When Li3V2Sb4 (10-11) in P63/mmc is calculated with r²SCAN, the surface energy is 0.80 J m⁻².
When Al2Ti7O15 (001) in C2/m is calculated with r²SCAN, the surface energy is 1.02 J m⁻².
We ran r²SCAN on the (010) surface of La2MgTiO6 in P21/c and found that its surface energy is 1.26 J m⁻².
We ran r²SCAN on the (10-11) surface of LiAgI2 in P3m1 and found that its surface energy is 0.17 J m⁻².
When RbCuO2 (110) in Cmcm is calculated with r²SCAN, the surface energy is 0.21 J m⁻².
When Mn2Pd7Sn3 (100) in I4/mmm is calculated with r²SCAN, the surface energy is 1.16 J m⁻².
We ran r2SCAN+rVV10 on the (100) surface of KBiP2S6 in P21 and found that its surface energy is 0.27 J m⁻².
We ran r²SCAN on the (012) surface of ZnGeAsP in I212121 and found that its surface energy is 0.82 J m⁻².